Calculated properties

| Formula | Space group | Case | Theory | Result | observed |
|---|---|---|---|---|---|
| Cu3Sn4 | C2/m | - | DFT (r2SCAN) | volume 19.7 Å³ per atom | - |
| Hg2CdSe3 | Imm2 | - | r2SCAN+rVV10 | shear modulus 13 GPa; Young's modulus 36 GPa | - |
| tetragonal Zn2TiO4 | - | O antisite on the Zn site (OZn) | the study of a defect (r2SCAN, against HSE06's band edges) | defect's formation energy in mid-gap, under the growth that favours it 4.89 eV | - |
| Pb4SnS5 | I4/mmm | - | hybrid DFT (HSE06) | computed least direct gap 0.38 eV | - |
| YScO2(O2) | Cm | (010) surface | the study of adsorption in HSE06+D4 (starting from r2SCAN's structures) | adsorption energy of F by HSE06+D4 -0.165 eV | - |
| Bi5Al3Br12 | R-3c | - | DFT (r2SCAN) | energy of formation -0.93 eV per atom | - |
| CaSc2O4 | Fd-3m | (100) surface | DFT (r2SCAN) | ionization potential 5.38 eV | - |
| Ir3B2 | Fdd2 | - | DFT (PBEsol) | volume 11.7 Å³ per atom | - |
| ordered CuInSe0.5S1.5 | C2 | - | DFT (r2SCAN) | energy of formation -0.62 eV per atom | - |
| Ta3AlC | Cmcm | H interstitial defect (H_i) | DFT (r2SCAN) | binding energy of one added H atom 0.11 eV; volume that one added H atom takes up 1.6 Å³; change of the cell's net moment with one H atom added 0.00 μB | - |
| Nd2PdSb4 | P-4m2 | - | r2SCAN+rVV10 | volume 27.2 Å³ per atom | - |
| Pt4Sn5 | P63/mmc | - | r2SCAN+rVV10 | net moment 0.00 μB per atom | - |
| sinoite (Si2ON2) | - | O antisite on the N site (ON) | the study of a defect (r2SCAN, against HSE06's band edges) | defect's formation energy in mid-gap, under the growth that favours it 1.34 eV | - |
| UB12 | Fm-3m | - | DFT (r2SCAN) | density 5.91 g/cm³; energy above competing phases -62 meV/atom; cohesive energy 6.41 eV/atom; states at Fermi level 0.24 per eV per atom | density 5820 kg/m³, or 5.82 g/cm³ (UB12 type) |
| AcSnO | P4/nmm | (201) facet | DFT (r2SCAN) | work function 2.81 eV | - |
| Co3Al2B2 | Cmmm | - | DFT (r2SCAN) | mean energy of a set of vacancies 0.64 eV | - |